DFT results

compound, functional, shortest bond from adsorbate H to surface Ru [Å], shortest bond from adsorbate F to surface Al [Å], longest Al-C bond length within the adsorbate [Å], longest C-C bond length within the adsorbate [Å], longest C-H bond length within the adsorbate [Å], Al-F bond length within the adsorbate [Å]
Al(CH3CH(CH2)CH3)3F on Al/Ru-terminated RuAl(110), rev-vdW-DF2, 1.93, 1.87, 2.04, 1.54, 1.16, 1.85